First-principles data

With PBEsol, we obtain for the band of the O-H stretch of OH bonded to Si (one mode per cell) at the reacting site before the step O-SiMe3* + GaMe3 → O-GaMe2* + SiMe4 (earlier: SiMe3(NMe2) binds at O-H and loses NMe2 as HNMe2) on α-cristobalite SiO2(101) surface with 4.9 single silanol groups per nm² (1.6 nm² cell) (remark: not checked against measurements) an absolute IR intensity A per cell (E-field perpendicular to the surface) of 32 km/mol.